{"formula": "zinc blende GaP", "case": "Cd-on-Ga substitution complexed with an O-on-P substitution, charge -1, spin 1/2, about C3v symmetry, nucleus: Ga with 4 P at 2.36 to 2.37 Å, 7.9 Å from the atom with the most spin, mean of 6 alike", "xc": "r2SCAN on HSE06 geometries", "remark": "this charge is never the stable one; probably depends on the cell's size; rough, as it's sensitive to the k-mesh; the isotropic part lacks core polarization; in a test radical the isotropic part was over 25% off the all-electron value", "Fermi contact term for ⁶⁹Ga [MHz]": 46.6, "anisotropic part (A∥ − a_iso)/2 of the ⁶⁹Ga hyperfine interaction [MHz]": 1.02}
{"formula": "wurtzite GaN", "sg": "P63mc", "case": "Fe on Ga's site next to Si on Ga's site, charge +1, spin 5/2, about C1 symmetry, nucleus: Ga with 4 N at 1.93 to 2.01 Å, 3.15 Å from the atom with the most spin", "xc": "DD-PBE0 on HSE06 geometries", "remark": "the isotropic part lacks core polarization", "Fermi contact term for ⁶⁹Ga [MHz]": 8.07, "anisotropic part (A∥ − a_iso)/2 of the ⁶⁹Ga hyperfine interaction [MHz]": 1.04}